First-principles data

According to ωB97X-D3(BJ), the gas-phase protolysis Ta(CH3)3Cl2 + N2H4 → Ta(NH2NH)(CH3)3Cl + HCl has a Ta-Cl distance (reacting bond in the first reactant) of 2.33 Å, a Ta-Cl Mayer bond order (reacting bond in the first reactant) of 1.11, a Hirshfeld charge on the Ta in the first reactant of 0.68 e, a H-N distance (reacting bond in the second reactant) of 1.02 Å and a H-N Mayer bond order (reacting bond in the second reactant) of 0.99.